SrY2Ni4Ga2 in C2/m, No. 12 | r2SCAN | atomic volume 18.5 A^3/atom
SrPt2Zn4 in P42/mnm, No. 136, neutral Pt vacancy defect (VPt), 28-atom host supercell, chemical potentials taken from the elemental phases | AM05 (remark: doubtful: it includes the strain energy of another functional's geometry) | defect formation energy 2.01 eV
Ni4Zn(110) slab in I4/m, No. 87, 7.8 Å slab | PBEsol+DMFT | maximum long-time d-shell magnetic moment in the paramagnetic phase 0.519 Bohr magnetons | instantaneous d-shell moment (maximum over sites) 1.002 Bohr magnetons | quasiparticle mass enhancement factor m*/m_b 2.513
LiLa2FeO6 in R-3, No. 148, substitutional Sc on the Fe site (ScFe), 1 of 4 replaced | r2SCAN (remark: not the ground state) | net spin magnetic moment per cell 7.001 Bohr magnetons | maximum spin magnetic moment on a single atom 2.485 Bohr magnetons
GaAl5PAs5 in R3, No. 146, neutral As vacancy defect (VAs) (site 1 of 3), 24-atom simulation cell | SCAN | maximum spin magnetic moment on a single atom 0.078 Bohr magnetons
CoS2O6F2 (cobalt(II) fluorosulfate) in P-3, No. 147, nanosheet, 2L | rVV10 | conduction band minimum below the vacuum level 5.77 eV
TiSn2TaS8 in P2/m, No. 10 | MACE-MPA-0 (machine-learned potential) (remark: doubtful: it includes the strain energy of another functional's geometry) | E_form -0.73 eV atom⁻¹
Hf2S3Te in C2/m, sheet, 2 layers | HSE06+D3 | conduction band minimum below the vacuum level 4.83 eV
Lu2Sc2CS3 in Cmmm, No. 65 | r2SCAN | E_form -1.86 eV atom⁻¹
Ca2Pt6Si3 in P31m, No. 157, substitutional As on the Si site (AsSi), 1 of 9 replaced | HSE06 | DOS within ~0.4 eV of E_F 0.297 states/eV per atom
YMn2GeSi, (100)-oriented slab, about 8 Å thick, with iron in place of the outermost manganese | HSE06 | net magnetization 1.13 μ_B/atom
α-PbO2-type manganous fluoride, substitutional Al on the Mn site (AlMn), 1 of 8 replaced | BEEF-vdW (remark: doubtful: the moment doesn't fit the electron count, so bands are partly filled on this k-mesh) | net spin magnetic moment per cell 4.689 Bohr magnetons | maximum spin magnetic moment on a single atom 4.546 Bohr magnetons
Sr5MgZn2 in Fmmm, neutral Mg-on-Zn antisite, 32-atom cell | r2SCAN | DOS within ~0.4 eV of E_F 1.058 states/eV per atom
FeBiO4 in Cmmm, No. 65, neutral H interstitial defect (H_i), 24-atom simulation cell | HSE06 | DOS within ~0.4 eV of E_F 0.070 states/eV per atom | spin polarisation in the vicinity of the Fermi level -63.50 % | net spin magnetic moment per cell 19.29 Bohr magnetons | maximum spin magnetic moment on a single atom 4.173 Bohr magnetons
SrZnSbF in P4/nmm, No. 129 | HSE06 | calculated largest energy gap near the Fermi level 0.578 eV | calculated energy gap between occupied and unoccupied states 0.578 eV
YAlO3 in Pnma, Cr substituting for Al, 1 in 8 | PBEsol | net spin magnetic moment per cell 3 Bohr magnetons | maximum spin magnetic moment on a single atom 2.410 Bohr magnetons